| Formula | System | Theory | Remark | Shortest Co–Co bond length [Å] | Largest bond length d(Co–Co) [Å] | Minimum Co–C bond distance to the adsorbed species [Å] | Longest Co–C bond length to the adsorbate [Å] |
|---|---|---|---|---|---|---|---|
| clean Co(0001) | surface Co atom (bonded to 9 Co, and to 3 C of the adsorbate; level with the adsorbate-free surface's top heavy atom) beside intact adsorbed Mo(C6H6)2, 1.19 nm⁻² coverage | r²SCAN+rVV10 | partly dissociated, with a bond stretched by over 18% | 2.40 | 2.58 | 1.94 | 2.28 |